Calculated properties

Q: What does HSE06-D3(BJ)//r²SCAN+rVV10 give for the reaction O-H* + GeCl4 → O-GeCl3* + HCl on dried amorphous SiO2, with strained, exposed Si and 1.4 free OH per nm² (1.45 nm² cell) (remark: r2SCAN+rVV10 missed its lab check on barriers; one patch of a glass that a learned potential made; the slab has a lower form)?
A: The activation barrier relative to the adsorbed state is 1.21 eV and the transition-state level, with the zero of energy at the separated reactants is 0.50 eV.

Task: estimate the RPBE//r²SCAN+rVV10 result for the reaction Ru(tmm)(CO)3 → Ru(tmm)(CO)2* + CO (Ru(tmm)(CO)3 = tricarbonyl(trimethylenemethane)ruthenium) on model ruthenium native oxide, disordered RuO2 on Ru(0001), OH density 3.8 per nm² (in-plane cell area 1.57 nm²) (remark: r2SCAN+rVV10 missed its lab check on barriers; includes a change of the surface's moments; its electronic state is in doubt; one patch of a glass that a learned potential made; other bonds change too; the adsorbed molecule has a nearly broken bond).
Answer: activation barrier relative to the adsorbed state 0.25 eV

Task: estimate the rev-vdW-DF2//r²SCAN+rVV10 result for the ligand transfer F* + Zn(C2H5)2 → C2H5* + ZnF(C2H5), which hands C2H5 to a top Hf atom (originally bonded to 5 F and 3 O) on F-terminated m-HfO2(-111) (18.3 F nm⁻²) (1.31 nm² slab cell) (remark: r2SCAN+rVV10 missed its lab check on barriers; a higher saddle may lie on the way; the starting site has a lower form; the surface is metastable, as it has a lower form).
Answer: E_a from the adsorbed state 0.23 eV, relative energy of the transition state, with the separated reactants as zero -0.19 eV, E_a,rev (from the adsorbed products) 0.06 eV and effective activation energy E_a,eff (largest uphill climb from any state to a later one, desorption included) 1.47 eV

Task: estimate the rev-vdW-DF2//r²SCAN+rVV10 result for the reaction Ge2H6(g) → Ge2H5* + H* (dissociative adsorption; Ge2H5 goes to the Ge atom and H to the Si atom) at neighbouring atoms of two dimers in one row (bare Si and bare Ge) on clean Si(001)-2×1 (2.36 nm² cell) (remark: r2SCAN+rVV10 missed its lab check on barriers).
Answer: E_a from the adsorbed state 0.30 eV, ΔE‡ measured from the infinitely separated reactants -0.35 eV, reverse activation barrier E_a(rev) 1.52 eV and energetic span of the reaction path (largest rise from any state to a later one) 0.30 eV

Q: What does HSE06-D3(BJ)//r²SCAN+rVV10 give for the etch step (*Si)2(*SiH)Si(OH) + HF(g) + HF(g) → (*Si)(*SiH)SiF(OH) + *SiH + HF(g) (HF breaking the Si-Si back bond, with a second HF as the proton's relay) on OH,H-co-terminated Si(100)-(2×1), one OH and one H per dimer, with same-side placement of every OH in the row (1.18 nm² slab cell) (remark: r2SCAN+rVV10 missed its lab check on barriers)?
A: The E_a from the adsorbed state is 1.83 eV, the relative energy of the transition state, with the separated reactants as zero is 0.46 eV and the E_a,rev (from the adsorbed products) is 1.45 eV.

Task: estimate the rev-vdW-DF2//r²SCAN+rVV10 result for the reaction Mo(NMe2)4 → C8H23MoN4* + H* (by C-H scission, on the surface's metal atoms; Mo(NMe2)4 = tetrakis(dimethylamido)molybdenum) on bare TiN(100) (1.16 nm² cell) (remark: r2SCAN+rVV10 missed its lab check on barriers; crowded by its periodic images; the path was followed in a higher electronic state).
Answer: activation barrier relative to the adsorbed state 0.07 eV and transition-state level, with the zero of energy at the separated reactants -2.44 eV

Task: estimate the rev-vdW-DF2//r²SCAN+rVV10 result for the reaction Mo(CO)6 → Mo(CO)5* + CO on model of the native oxide film on cobalt, wurtzite CoO(0001) with bridging OH at a surface density of 5.7 nm⁻² (in-plane cell area 1.40 nm²) (remark: r2SCAN+rVV10 missed its lab check on barriers; this method nearly closes the oxide's gap).
Answer: activation barrier relative to the adsorbed state 0.77 eV and transition-state level, with the zero of energy at the separated reactants 0.39 eV

Task: estimate the RPBE//r²SCAN+rVV10 result for the etch step *TiF3 + *F → TiF4(g) (the Ti is an adatom, and takes F from the terrace) on Ti(0001) with 0.8×10¹⁴ cm⁻² F adsorbed on the terrace (1.19 nm² slab cell) (remark: not checked against measurements; a higher saddle may lie on the way; its electronic state is in doubt; r2SCAN+rVV10's magnetism here may be an artefact).
Answer: activation energy barrier 0.56 eV, E_a,rev (from the adsorbed products) 0.17 eV and effective activation energy E_a,eff (largest uphill climb from any state to a later one, desorption included) 2.31 eV